DFT results

* ZrSiO4 (Cmmm), on the lattice of ZrGeO4: PW91 directionally averaged hole effective mass (harmonic mean) 1.712 m_0
* Mo<sub>6</sub>CoCu (Pm-3): MACE-MPA-0 (machine-learned potential) average volume per atom 14.9 Å³/atom
* LiCo2S2O2 (Cm): PET-OMat-S (machine-learned potential) average volume per atom 12.4 Å³/atom
* Si4CGe3 (Amm2), +3% uniaxial strain along [100]: PBEsol maximum first-shell Ge–neighbour separation r<sub>max</sub> 2.442 Å
* Ge<sub>4</sub>SSe<sub>2</sub>Te (Pm): rev-vdW-DF2 directionally averaged hole effective mass (harmonic mean) 0.536 m_0
* Pb<sub>2</sub>MgS<sub>2</sub>Se (P-3m1): PET-OMat-S (machine-learned potential) average volume per atom 24.7 Å³/atom
* Cd<sub>4</sub>Te<sub>3</sub>Se (R3m): HSE06 computed band gap E<sub>g</sub> 0.00 eV
* Co<sub>4</sub>GeSi<sub>3</sub> (P2<sub>1</sub>), +1% uniaxial strain along [001]: PBEsol (remark: doubtful) D(E) averaged from about 0.4 eV below to about 0.4 eV above E<sub>F</sub> 0.374 states/eV per atom
* TaVN<sub>2</sub> (P-6m2), at 6 GPa: MACE-MPA-0 (machine-learned potential) average volume per atom 9.7 Å³/atom
* Nb3Cr2Ga11Al2 (Cmmm): PBE average volume per atom 15.7 Å³/atom
* Co8Si3Ge (Pm), -2% uniaxial strain along [010]: PBEsol lattice parameter a 4.869 Å, lattice parameter b 3.618 Å, lattice constant c 7.078 Å, calculated density 8.369 g/cm3, avg. NN distance r<sub>NN</sub> 2.280 Å, shortest Ge–neighbor distance in the first coordination shell 2.302 Å
* CaSc2ZrO6 (I-42m), at 5 GPa: rev-vdW-DF2 computed lowest direct bandgap 2.567 eV
* Al<sub>3</sub>B<sub>5</sub>N<sub>8</sub> (Pmm2): HSE06@PBE computed lowest direct bandgap 4.302 eV
* RhCu (P-6m2): PBEsol net magnetization 0.11 μ_B/atom
* Sr2AlTaO6 (C2/m), +3% uniaxial strain along [010], other dimensions held: PBE strain energy per atom 10.58 meV/atom, uniaxial stress (tension positive) 8.918 GPa
* lanthanum copper oxyselenide (P4/nmm): AM05 average electron effective mass 0.62 m_0
* Fe<sub>2</sub>CoPd<sub>5</sub> (P4/mmm), +0.75% biaxial strain in the (100) plane: PET-OMat-S (machine-learned potential) average volume per atom 14.2 Å³/atom
* TaCrN2 (P-6m2): PBE (remark: not the ground state) ΔE<sub>f</sub> -0.68 eV/atom
* GeSiO<sub>4</sub> (P2), -1.5% uniaxial strain along [001]: PET-OMAD-S (machine-learned potential) average volume per atom 13.1 Å³/atom
* Sc<sub>3</sub>Ta<sub>2</sub>N<sub>3</sub>O<sub>4</sub> (I-4m2): r2SCAN ΔE<sub>f</sub> -2.20 eV/atom
* Co<sub>2</sub>RhNiP<sub>2</sub> (P-62m): PBE average volume per atom 11.7 Å³/atom
* BaMgTe<sub>4</sub> (P2<sub>1</sub>/c), on the lattice of CaMgTe4: PBE computed lowest direct bandgap 1.202 eV
* Sb2SSe2 (P3m1), at 3 GPa: r²SCAN+rVV10 average volume per atom 25.0 Å³/atom
* TiTaRu2 (P4/mmm), +1% biaxial strain in the (110) plane: PBEsol average volume per atom 14.9 Å³/atom